Compound, Space group, System, Functional, Formation energy [eV/atom]
Cr1 Cs2 F6 Na1, "R3̄m, #166", -, DFT (PBE), -2.82
Mn16 O31, "Cm, #8", -, r2SCAN+U, -1.80
K1 Sc1 Se2, "R3̄m, #166", -, r2SCAN meta-GGA, -1.88
K2 O6 Ru1 Sb1, "R3̄, #148", -, r2SCAN meta-GGA, -1.59
Be3 Ge3 Mn2, "P6₃/mcm, #193", -, r2SCAN meta-GGA, 0.09
In7 O16 Se7 Si8, "P6̄, #174", -, r2SCAN+rVV10, -2.14
Na2NiGe, Cmcm, -, r2SCAN meta-GGA, 0.01
Cs2 In1 Sc1 Se4, "Fddd, #70", -, DFT (PBE), -1.24
AgNbO3, P-62m, -, r2SCAN meta-GGA, -2.07
La2 O2 Te1, "P3̄m1, #164", nonmagnetic calculation, r2SCAN meta-GGA, -3.19
Na2BeSiO4, C2221, -, r2SCAN meta-GGA, -2.67
Al3 Ni1 Pd2 Sc3, "P6̄2m, #189", -, r2SCAN meta-GGA, -0.81